Calculated properties

At the one-shot HSE06 on r²SCAN+rVV10 orbitals and geometries level, a freestanding (112)-oriented tetragonal ZrO<sub>2</sub> (P42/nmc) thin film with a thickness of 5 cation layers (indexed on a 3.6 × 3.6 × 5.2 Å cell, bare, held to its symmetry) (remark: this method missed its lab check; keeps its phase only while its symmetry is held; the k-mesh can miss a band edge) shows an E<sub>vac</sub> − E<sub>VBM</sub>(bulk) averaged over both surfaces of 7.26 eV.
According to r²SCAN+rVV10, a freestanding HfO<sub>2</sub> membrane with (101) faces and 8 cation layers, derived from the polar oIII polymorph (Pca2_1) (polar axis c, with 3 × (O replaced by NH) on each face per 36 Å² cell) (remark: not checked against measurements; it may have no barrier to the lower form; sensitive to the arrangement of H; only metastable; the k-mesh can miss a band edge) has an ionisation potential at the positive polar surface of 3.64 eV, an ionization potential of the negatively polarized surface of 5.49 eV, an electron affinity of the positive polar surface of 1.01 eV, an E<sub>vac</sub> − E<sub>CBM</sub> at the negative polar face of 2.86 eV and a theoretical bandgap energy (counting any surface states) of 2.6 eV.